DFT results

Q: What does r2SCAN+D3(BJ) give for a sheet of monoclinic ordered Hf$_{0.6}$Ti$_{0.4}$S$_{0.8}$Se$_{1.2}$ (Cm) (2 layers)?
A: The average nearest-neighbour interatomic distance is 2.530 Å, the thickness d from the bottommost to the topmost atom is 9.305 Å and the mean spacing of neighbouring layers is 6.037 Å.

Q: What does PBEsol give for the tetragonal Ni$_3$Fe (110) surface (P4/mmm) (7.0 Å film)?
A: The average nearest-neighbour interatomic distance is 2.410 Å, the extent of the slab's atomic coordinates along the surface normal is 5.282 Å and the minimum distance between any two atoms is 2.394 Å.

Q: What does PBEsol give for the (001) surface of RhNi5Cu6 (P2/m) (18.4 Å film)?
A: The average nearest-neighbour interatomic distance is 2.451 Å, the extent of the slab's atomic coordinates along the surface normal is 16.44 Å and the minimum distance between any two atoms is 2.409 Å.

Task: estimate the r2SCAN result for the tetragonal PdAgSn$_4$ (101) surface (P4/mmm) (7.6 Å film).
Answer: average nearest-neighbour interatomic distance 2.790 Å, extent of the slab's atomic coordinates along the surface normal 5.742 Å and minimum distance between any two atoms 2.725 Å